DFT results

With LDA, we obtain for Pb4Cd3S3Se4 [R3m] (remark: doubtful: it includes the strain energy of another functional's geometry) a heat of formation of -0.60 eV/atom.

Calculations on argyrodite Li6PSe5Cl with r2SCAN (remark: doubtful) yield a directionally averaged hole effective mass (harmonic mean) of 2.082 m0.

Calculations on TaAg8 [I4/mmm] (at 6 GPa) with rMS-RPBEl yield a DOS within ~0.2 eV of EF of 0.384 states/eV per atom.

Calculations on Ga7AsSb6 [I-4m2] with r2SCAN yield a directionally averaged hole effective mass (harmonic mean) of 0.061 m0.

With PET-OMat-S (machine-learned potential), we obtain for LiMnAu4Zn2 [P4/mmm] (remark: not the ground state) an elastic constant C44 of 51.67 GPa, a ν (Hill average) of 0.412, an isotropic aggregate VP of 3.067 km s⁻¹, a transverse elastic wave velocity in the polycrystal of 1.184 km s⁻¹ and a Debye temperature ΘD from the average sound velocity of 158.7 K.

Calculations on Bi2ZnHf6 [P-62m] with r2SCAN yield a heat of formation of -0.24 eV/atom.

With HISS, we obtain for Ca2UP2O10 [C2/m] an average volume per atom of 12.9 A^3/atom.

With GFN1-xTB (tight binding), we obtain for ordered Ga0.6Al0.4P0.8As0.2 [R3m] (+1.5% (0001) biaxial strain, out-of-plane dimension fixed) a total energy per atom referenced to zero strain of 4.956 meV atom⁻¹ and an average in-plane normal stress (+ tensile, − compressive) of 2.293 GPa.

Calculations on K2ScTlCl6 [R3] (R3 order with 20% unlike pairs) with HSE06 yield an average volume per atom of 32.2 A^3/atom.

With r2SCAN-L, we obtain for ordered ScHf2.5Zr0.5N4 [I4/mmm] (-2% biaxial strain parallel to (110)) a theoretical electronic band gap of 0.00 eV.

With MACE-MPA-0 (machine-learned potential), we obtain for tetragonal TiCaO3 (-0.75% axial strain in the [110] direction) (remark: without LO-TO splitting) a highest optical phonon frequency at Γ of 820 cm⁻¹.

With rVV10, we obtain for C10H8N6 [P2_1/c] an effective mass of electrons of 3.24 m0.

With r2SCAN+SOC, we obtain for ordered InP0.5Sb0.5 [P-4m2] a heat of formation of 0.10 eV/atom.

With PET-OMat-S (machine-learned potential), we obtain for γ-Ni a shear modulus (VRH average) of 93.11 GPa, an isotropic Young's modulus in the Voigt–Reuss–Hill (VRH) scheme of 242.8 GPa, an elastic constant C11 of 283.6 GPa, an elastic constant C12 of 168.2 GPa, an elastic constant C44 of 128.3 GPa and a ν (Hill average) of 0.304. Experimentally, Ni (Fm-3m) has a shear modulus of 77 GPa, a Young's modulus of 207 GPa (bulk), a C11 of 248.1 GPa (fcc, 298 K), a C12 of 147.3 GPa (single crystal, 293 K, adiabatic), a C44 of 124 GPa (cubic, single crystal, 298 K, adiabatic) and a Poisson's ratio of 0.3 (fcc).

Calculations on Hf3GeO8 [I-42m] (fixed Hf3SiO8 cell) with HSE06 yield an elastic constant C33 of 385.4 GPa, an elastic constant C44 of 26.30 GPa, a ν (Hill average) of 0.381, an isotropic aggregate VP of 5.913 km s⁻¹, a transverse elastic wave velocity in the polycrystal of 2.591 km s⁻¹ and a Debye temperature ΘD from the average sound velocity of 397.2 K.

Calculations on Sb4SSe3Te2 [R3m] (-3% biaxial strain in the (0001) plane, other dimensions held) with r2SCAN+rVV10 (remark: doubtful: the gap is so narrow that the bands may be inverted) yield an effective mass of electrons of 0.22 m0.

With M06-SX, we obtain for In2Au4Ca [I4/mmm] (-2% biaxial strain parallel to (100)) a theoretical electronic band gap of 0.00 eV.

With r2SCAN, we obtain for AuMgSb [P6_3mc] a DOS within ~0.2 eV of EF of 0.189 states/eV per atom, a shear modulus (VRH average) of 15.20 GPa, an isotropic Young's modulus in the Voigt–Reuss–Hill (VRH) scheme of 42.23 GPa, an elastic constant C11 of 105.6 GPa, an elastic constant C12 of 61.90 GPa and an elastic constant C13 of 31.20 GPa.

With PBEsol, we obtain for Ta2CaO6 [P4/mmm] (fixed SrTa2O6 cell) a bulk modulus B of 195 GPa.

With PBEsol, we obtain for ordered Hf0.5Zr0.25Ti0.25Si [Pm] an average volume per atom of 16.3 A^3/atom.

Calculations on VSi2C3 [Cmc2_1] (Cmc21-type order, 33% pairs of dissimilar atoms) with r2SCAN yield an average volume per atom of 10.6 A^3/atom.

With MACE-MPA-0 (machine-learned potential), we obtain for Ge2HgS2Te [P-3m1] an average volume per atom of 22.8 A^3/atom.

Calculations on 1T-TaS2 [P-3m1] (-0.75% axial strain in the [11-20] direction) with r2SCAN+D3(BJ) yield a length of lattice vector a of 3.362 Å, a length of lattice vector c of 5.930 Å, a mass density of 7.042 g/cm³, an average nearest-neighbour interatomic distance of 2.462 Å, a shortest S nearest-neighbour distance of 2.462 Å and a longest S bond length in the first coordination shell of 2.466 Å. Experiment gives unstrained TaS2 (1T, P-3m1) a = 3.365, c = 5.897 Å (subcell of a superstructure). Experiment gives unstrained TaS2 (1s, P-3m1) a density of 7.1 g/cm³ (pycnometry).

With vdW-DF-cx, we obtain for In3Cr2Hf3 [Immm] (moments aligned ferromagnetically) (remark: doubtful: it includes the strain energy of another functional's geometry) a heat of formation of 0.09 eV/atom.